Calculated properties

Within HSE06@PBE, PbZnSe₂ (P3m1) (under 2 GPa pressure) is found to have a calculated bandgap of 1.0 eV.

Within SevenNet-0+D3(BJ) (machine-learned potential), ScYAl2O6 (I-42m) is found to have an E_form of -3.3 eV atom⁻¹.

Ag₃NbS₄ (P4̄3m) was studied in AM05+U (remark: without LO-TO splitting), where its highest optical phonon frequency at Γ equals 392 cm-1.

Within LDA, ReSeTe (P6̄m2) is found to have a DOS near EF (about ±0.2 eV) of 0.979 states/eV per atom.

Within PET-OMAD-S (machine-learned potential), Nb₂Mo (Fmmm) is found to have a G_VRH of 44.16 GPa, a VRH Young's modulus of 122.4 GPa, a νH of 0.386, a vL (polycrystal) of 5.048 km s⁻¹, a transverse elastic wave velocity in the polycrystal of 2.177 km s⁻¹ and an elastic Debye temperature θD of 286.2 K.

Within SevenNet-0 (machine-learned potential), La₂ScLuO₆ (Pm) is found to have a lowest optical phonon frequency at Γ (imaginary shown as negative) of 60.70 cm-1.

Mg3Zn3S4Se2 (Cm) was studied in PBEsol (remark: doubtful), where its electron band mass equals 0.18 mₑ.

Ag₂Ga₂SeTe₃ (Pmm2) (under 4.5 GPa pressure) was studied in PBE+D3(BJ) (remark: doubtful), where its DOS near EF (about ±0.2 eV) equals 0.423 states/eV per atom.

Within PET-OMAD-S (machine-learned potential), Ir₂B₃ (C2/m) ([001] axis strained by +1.5%, remaining dimensions unchanged) is found to have a strain energy per atom of 2.789 meV/atom and a uniaxial stress (+ tensile, − compressive) of 5.914 GPa.

Within PBE, TaVN₂ (P6̄) (uniaxially strained by -1.5% along [11̄00]) is found to have a DOS near EF (about ±0.4 eV) of 0.246 states/eV per atom, a strain energy per atom of 3.035 meV/atom and a uniaxial stress (+ tensile, − compressive) of -6.023 GPa.

Ge₂CO₆ (C2) was studied in SevenNet-l3i5+D3(BJ) (machine-learned potential), where its average volume per atom equals 11 Å³ per atom.

ellisite (Tl₃AsS₃) (R3m) was studied in PBE, where its calculated bandgap equals 1.1 eV.

YCrO₃ (yttrium chromite) (Pnma) (biaxially strained by -1.5% in the (001) plane) was studied in PET-OMat-S (machine-learned potential) (remark: not the ground state), where its average volume per atom equals 11 Å³ per atom.

Within PBE, Ge₂SiN₄ (P2₁/m) (biaxially strained by -1.6% in the (010) plane) (remark: doubtful) is found to have a strain energy per atom of 9.236 meV/atom.

Sn₂PbSi₅ (Cmm2) was studied in GFN1-xTB (tight binding) (remark: without LO-TO splitting), where its highest optical phonon frequency at Γ equals 438 cm-1.

Within CHGNet 0.3.0 (machine-learned potential), Pb4SeTe3 (R-3m) (+1.2% biaxial strain in the (0001) plane) is found to have an average volume per atom of 34 Å³ per atom.